First-principles data

Formula & Space group & System & Functional & Remark & Directionally averaged hole effective mass (harmonic mean) [m₀] \\
\hline
SnPtS$_4$ & P3m1, #156 & +1.6% (0001) biaxial strain & WC & doubtful & 1.104 \\
GaAl$_2$N$_3$ & P3m1, #156 & - & DFT (PBE) & - & 0.714 \\